Calculated properties

Ge2 Mo2 Ta1 Zr1 (P4mm, #99) by PBEsol → calculated energy band gap 0.0 eV
Pd10CdIn (C2/m) by PBEsol (remark: doubtful: it relaxed to a cell whose proportions differ from the given one's by over 8%) → calculated energy band gap 0.0 eV
Al4 As1 P3 (Amm2, #38), in the unit cell of Ga4P3As by r2SCAN → calculated energy band gap 1.7 eV
iodine monobromide (P2_1/c, #14), at a pressure of 2 GPa by LDA → calculated energy band gap 1.1 eV